Computed values

formula  case  method  remark  result
decomposition of adsorbed Ta(NH₃)I₂ to adsorbed Ta(NH₃)I and adsorbed I on the nitrogen-terminated (101̄1) face of ε-TaN  -  r²SCAN+rVV10//rev-vdW-DF2  the same calculation in rev-vdW-DF2 missed its lab check  energy barrier for the surface reaction from the adsorbed initial state 0.05 eV
the reaction CH4* → CH3* + H* on Rh(111) precovered with 7.9 CH3 per nm²  1.01 nm² cell  r²SCAN+rVV10//rev-vdW-DF2  the same calculation in rev-vdW-DF2 missed its lab check on clean surfaces' barriers; the barrier may be too high, as the path starts above the reactants' lowest state; the layer rearranges into a higher form than its reference, and a lower one may exist; the search may have missed a lower arrangement of the layer; the slab's lower magnetic state isn't used  energy barrier for the surface reaction from the adsorbed initial state 1.53 eV; ETS − E(gas-phase reactant) 1.40 eV; transition-state destabilisation relative to the clean surface, both energies referenced to the gas (positive = less stable) 1.03 eV
Ir(CH₂CHCH₂)(CO)₂(ads) → Ir(CH₂CHCH₂)(CO)(ads) + CO(ads) on Ir(111)  -  r²SCAN+rVV10//rev-vdW-DF2  the same calculation in rev-vdW-DF2 missed its lab check  energy barrier for the surface reaction from the adsorbed initial state 0.27 eV
the reaction Mo((CH3)3CN)2(N(CH3)2)2* → Mo((CH3)3CN)2(CH3NCH2)(N(CH3)2)* + H* on Si-terminated hexagonal MoSi2(10-11)  -  RPBE//rev-vdW-DF2  further bonds break past the saddle; the reactant is unbound in this method, so this means little  energy barrier for the surface reaction from the adsorbed initial state 1.32 eV
*SiClN(CH₃)₂ → *N(CH₃)₂ + *SiCl on the Si-terminated (101̄2) facet of NbSi₂  -  rev-vdW-DF2  this method missed its lab check  energy barrier for the surface reaction from the adsorbed initial state 0.42 eV
the reaction SiCl2OC(CH3)(CHC(CH3)(O))* → SiClOC(CH3)(CHC(CH3)(O))* + Cl* on Si-terminated PtSi(011) (axes b < a < c)  -  optB88-vdW//rev-vdW-DF2  the same calculation in rev-vdW-DF2 missed its lab check; the barrier may be far too high, as the path may not begin at the reactant's lowest pose  energy barrier for the surface reaction from the adsorbed initial state 0.46 eV
the reaction CHCC* → CCC* + H* on Mo(111)  -  RPBE//rev-vdW-DF2  -  energy barrier for the surface reaction from the adsorbed initial state 1.38 eV
CH₂OH* ⟶ HCHO* + H* at the Ni-terminated (100) facet of δ-phase Ni₂Si (lattice constants b < a < c)  -  r²SCAN+rVV10//rev-vdW-DF2  the same calculation in rev-vdW-DF2 missed its lab check  energy barrier for the surface reaction from the adsorbed initial state 0.84 eV
the reaction Ti(N(CH3)2)(NH3)* → Ti(NH3)* + N(CH3)2* on N/Ti-terminated TiN(100)  -  r²SCAN+rVV10//rev-vdW-DF2  the same calculation in rev-vdW-DF2 missed its lab check; only an estimate, as no saddle converged; the top lies below the separated reactants or products  energy barrier for the surface reaction from the adsorbed initial state 1.05 eV
elementary step CH₃CH₂CH₃* + * → CH₃CH₂CH₂* + H* on C54-TiSi₂(111) with Si termination  -  optB88-vdW//rev-vdW-DF2  the same calculation in rev-vdW-DF2 missed its lab check  energy barrier for the surface reaction from the adsorbed initial state 1.51 eV; ETS − E(gas-phase reactant) 1.14 eV
*CNH → *CN + *H on Mo₃Si(110) (Si-terminated)  -  rev-vdW-DF2  this method missed its lab check  energy barrier for the surface reaction from the adsorbed initial state 0.90 eV
reaction Ti(N(CH3)2)(Cp)* → Ti(Cp)* + N(CH3)2* on Si-terminated TiSi(210) (axes b < c < a)  -  RPBE//rev-vdW-DF2  -  energy barrier for the surface reaction from the adsorbed initial state 0.81 eV